## Cd2NH (R-3m)
vdW-DF3-opt1 results
formation energy per atom: 0.54 eV/atom

## Mg2YIn5O2 (I4/mmm)
DFT-r2SCAN results
formation energy per atom: -0.57 eV/atom

## Ga2Ru3Ta (P4/mmm)
DFT (LDA) results
formation energy per atom: -0.43 eV/atom

## Co5Si (Cmmm)
PET-OMat-S (machine-learned potential) results
formation energy per atom: -0.17 eV/atom

## SnZrTiS2Se4 (Cm)
rVV10 results
formation energy per atom: -0.96 eV/atom

## MgSrBa2 (F-43m)
rMS-RPBEl results
formation energy per atom: 0.07 eV/atom

## Bi4Se4I3Cl (Cm)
DFT (LDA) results
formation energy per atom: -0.59 eV/atom

## PbSn3Co2 (Fmm2)
PET-OMat-S (machine-learned potential) results
formation energy per atom: 0.05 eV/atom